Computed values

According to HSE06+BSE, titanite-type CaGe2O5 (C2/c) (+2% biaxial strain in the (001) plane) has a RI at 589 nm (incl. excitons) of 1.914.

At the HSE06+BSE level, cesium potassium iodide (CsK2I3) (P-3m1) shows a RI at 589 nm (incl. excitons) of 1.929.

At the HSE06+BSE level, ordered Sr0.5Ca0.5O (P4/mmm) (superlattice, 3/3 stacking) shows a RI at 589 nm (incl. excitons) of 2.022.

In experiments on unstrained SiC (wurtzite, P63mc), the refractive index is 2.648 (at 589.5 nm). According to HSE06+BSE, 8H-SiC (P63mc) (+1% biaxial strain in the (0001) plane, other dimensions held) has a RI at 589 nm (incl. excitons) of 2.739.